First-principles data

WC run on monoclinic CoFe2Mn3 in No. 6 finished: density of states within about 0.2 eV of the Fermi level = 1.454 states/eV per atom, spin polarisation near the Fermi level = 23.74 %, largest spin moment on one atom = 2.168 μB
MACE-MPA-0 (machine-learned potential) run on cubic CdUBa2O6 in No. 225 finished: volume = 16.8 Å³/atom
HSE06 hybrid DFT run on tetragonal CdNa2GeS4 in No. 121 finished: volume = 25.2 Å³/atom
LDA (VWN) run on hexagonal AuCaAs in No. 187 finished: density of states within about 0.2 eV of the Fermi level = 0.292 states/eV per atom, mean Fermi velocity = 4.389 10⁵ m/s
r²SCAN+rVV10 run on Nb2WReS8 in Pmm2 finished: bulk modulus = 57 GPa
LAK run on tetragonal Li2IrIn in No. 139 (remark: doubtful: it includes the strain energy of another functional's geometry) finished: formation energy = -0.24 eV/atom
DFT-LDA run on monoclinic GaInBa2O5 in No. 8, (001) plane strained biaxially by +1%, remaining dimensions unchanged finished: electron effective mass = 0.30 m_e
sX-LDA run on monoclinic C8H18N2O4 in No. 12 finished: theoretical band gap = 6.77 eV